Simulation summary

Crystal  Symmetry  Theory  Lowest optical phonon frequency at Γ (imaginary shown as negative) [cm-1]
CdMnS2  Pmn2_1  SevenNet-l3i5 (machine-learned potential)  37.43
FePd3  Pmmm  MEAM (force field)  101.9